Calculated properties

Crystal, Case, Theory, Remark, log10(k/s⁻¹) from the adsorbed state at 250 °C
β-Si3N4(0001) with 6.0 Si-H and 6.0 NH per nm², "reaction N-H* + RuCp2 → N-Ru(C5H5)* + CpH (RuCp2 = bis(cyclopentadienyl)ruthenium), 1.50 nm² cell, gas at 10 Pa", transition-state theory on ωB97M-V//r2SCAN+rVV10, r2SCAN+rVV10 missed its lab check on sticking probabilities; with estimated vibrations, -19.9